First-principles data

transition-state theory on optB88-vdW//r²SCAN+rVV10 gives the reaction C-H* + RuO4 → C-(RuO4·H)* on methylated amorphous SiO2 with 2.8 Si-CH3/nm² and 1.4 OH/nm² (model of SiOCH) (1.45 nm² supercell, gas pressure 10 Pa) (remark: r2SCAN+rVV10 missed its lab check on sticking probabilities; a lower, reacted state exists; one patch of a glass that a learned potential made; the slab may have a lower form) a Arrhenius activation energy of the reaction from the adsorbed state (250 °C) of 1.26 eV, a log10 of the rate constant of the reaction from the adsorbed state in s⁻¹ (250 °C) of -0.7, a log10 of the reverse rate constant in s⁻¹ (250 °C) of -4.1 and a log10 of the reaction probability per collision (250 °C) of -10.5.
r2SCAN predicts that Y on Ir's site in fcc Ir (Fm-3m) (remark: the same calculation in PBEsol missed its lab check) has an isotropic principal value of the elastic dipole (positive if it expands the crystal) of 19.3 eV.
r²SCAN+rVV10 predicts that a surface Ru atom (bonded to 9 Ru, and to N of the adsorbate; 0.1 Å above the adsorbate-free surface's top heavy atom) beside reacted N2O (split into N2 (on Ru) and O (on Ru)) on clean Ru(0001) (adsorbed at an areal density of 0.99/nm²) (remark: other products may be lower) has a shortest bond length Ru-Ru of 2.63 Å, a longest bond length Ru-Ru of 2.76 Å and a bond length Ru-N (to the adsorbate) of 1.98 Å.
HSE06 on r²SCAN geometries predicts that an O atom (bonded to 1 In, 1 Ga and 2 Zn; to 1 In, 1 Ga and 1 Zn without the defect; 2.94 Å from the defect) at interstitial H (charge -1; as H on metal; nearest metals Ga at 1.6 Å, Ga at 2.2 Å, In at 2.2 Å, Ga at 2.8 Å and Zn at 3.0 Å) in a-InGaZnO4 obtained at a quenching rate of 270 K ps⁻¹ (remark: such values missed their lab check; a learned potential made the glass; usually not the lowest form at this charge) has a quadrupole coupling C_Q of ¹⁷O of 3.93 MHz.
PBEsol on rescaled r²SCAN geometries gives interstitial O in AuAl2 (Fm-3m) (most stable site, O next to 2 Al, O taken from H2O with release of H2) (remark: not checked against measurements) a solution energy (without zero-point energy) of 0.99 eV and a solution energy (with zero-point energy from r2SCAN) of 0.76 eV.
scalar-relativistic r²SCAN gives the isolated neutral Be–Mn diatomic system (for the lowest state found, signed by the polarity of the manganese end) a dipole moment (1.4 Å apart) of 1.88 D, a dipole moment (1.5 Å apart) of 1.78 D, a dipole moment (1.6 Å apart) of 1.67 D, a dipole moment (1.8 Å apart) of 1.54 D, a dipole moment (2 Å apart) of 1.63 D and a dipole moment (2.2 Å apart) of 1.68 D.
RPBE//r²SCAN+rVV10 gives the reaction GeH4(g) + Cl* → H* + GeH3Cl(g) (exchange with a surface group; the two bonds swap partners) at a surface Sn atom next to Ge on Cl-terminated Ge(001)-(2×1) (periodic surface cell, 2.56 nm²) (remark: not checked against measurements) an adsorption energy before reaction (negative if bound) of 0.34 eV, a reaction energy (from the separated reactants to the separated products) of 0.07 eV, a reaction energy (from the separated reactants to the adsorbed products, before desorption) of 0.85 eV and a desorption energy of the gaseous product of -0.78 eV.
r²SCAN+rVV10 predicts that an inhibitor layer of aniline (bound by aniline → C6H6N* + ½ H2) on clean Cu(111) (simulation cell cross-section 1.48 nm²) (remark: this method missed its lab check on layers' densities and losses) has a reaction energy per added molecule (from 4 to 4.7 per nm²) of -0.06 eV.
r²SCAN on r²SCAN+rVV10 geometries gives a surface Ga atom (bonded to 3 As, and to C of the adsorbate; 0.1 Å below the adsorbate-free surface's top heavy atom) beside reacted GaMe3 (split into C2H6Ga (on As) and CH3 (on Ga)) on clean (110)-oriented GaAs surface (adsorbed at an areal density of 0.74/nm²) (remark: other products may be lower) a Bader charge of Ga (ground state) of 0.89 e and a Bader charge of Ga (with the core hole, counting its charge) of 0.90 e.
PBE0-D3(BJ)//ωB97X-D3(BJ) gives the gas-phase dissociative ionization e⁻ + ScCl2(NHMe) → ScCl(NHMe) + Cl⁺ + 2 e⁻ (remark: not checked against measurements) a thermochemical threshold energy at 0 K of 18.30 eV.
harmonic transition-state theory on optB88-vdW//rev-vdW-DF2 gives the reaction Ti(N(CH3)2)2(C2H4)Cl* → Ti(N(CH3)2)2Cl* + C2H4* on Al-terminated γ-TiAl(110) (remark: the same calculation in rev-vdW-DF2 missed its lab check on barriers; the program warned about an electronic state) a log10 of the forward rate constant in s⁻¹ (200 °C) of 7.7, a log10 of the forward rate constant in s⁻¹ (300 °C) of 8.8, a log10 of the forward rate constant in s⁻¹ (400 °C) of 9.6 and a log10 of the backward rate constant in s⁻¹ (300 °C, per site at unit coverages) of 8.3.
r2SCAN gives HfO2 (P2_1/c, No. 14) (monoclinic baddeleyite phase, a < b < c, β = 100°, [001] tension, all other stress components relaxed) a transverse strain (along [010], at 7.8% tensile strain) of -2.9 %.
transition-state theory on optB88-vdW//r²SCAN+rVV10 gives the reaction HfCl4 → HfCl4* (between the inhibitors) at a full inhibitor layer of (dimethylamino)trimethylsilane (bound by SiMe3(NMe2) → SiC5H14N* + ½ H2; 2.0 per nm²) on clean Mo(110) (1.54 nm² supercell, gas pressure 10 Pa) (remark: not checked against measurements; from a constrained structure, not a true saddle; the inhibitors move aside, over an unknown barrier; the top may be a constrained point on the way into the layer; with estimated vibrations) a log10 of the rate constant of the reaction from the adsorbed state in s⁻¹ (250 °C) of 9.1.
r2SCAN gives wurtzite ZnO with Be on 25% of the cation sites ((0001) film at 0% biaxial strain, one quasi-random Zn36Be12O48 cell) (remark: not checked against measurements) a lattice constant a of 3.097 Å and a lattice constant c of 4.989 Å.
r²SCAN+rVV10 predicts that polar orthorhombic (Pca21) HfO2 with Er on 6.25% of the cation sites and compensating vacancies on 1.56% of the O sites (stress-free, one quasi-random Hf30Er2O63 cell, uniform polarization reversal with the polar and spacer layers swapping roles) (remark: not checked against measurements; another path to the same state is lower) has a switching barrier of 97.9 meV per formula unit.
ωB97M-V/C-PCM//B3LYP-D4 predicts that H2O2-mediated Al–O bond scission in the Al2O3 model cluster Al(OH)F(H2O)-OAl(OH)2(H2O) in water without cleavage of the etchant's O–O bond (microsolvated by 3 extra waters, 1 mol/L etchant, metal binds the entering ligand first) (remark: this method missed its lab check; the metal has fewer neighbors than in many solids, so may react far more easily than its film; the metal may hold too few waters; ωB97M-V's barriers on metals are below measured ones; forms with a further bridge, which can be much lower, were left out) has a Gibbs energy barrier at 25 °C (largest rise from the reactants or any minimum reached first) of 58.8 kJ/mol and a log10 of the Eyring rate per bond in s⁻¹ (25 °C, 1 mol/L of etchant) of 2.5.